Calculated properties

Compound, System, Theory, Remark, Energy of two hydroxyls relative to the intact molecule [eV]
one added water molecule (whole or as two hydroxyls) in amorphous In-Ga-Zn oxide (In:Ga:Zn = 2:1:2), "at a site beside a void where it rests at charge 0 as two hydroxyls, with O bonded to Ga at 1.85 Å, Zn at 1.97 Å, and O bonded to Zn at 2.01 Å, In at 2.13 Å", HSE06, "a learned potential made the glass; not checked against measurements, and a related check on crystals missed; one site in one model", -0.45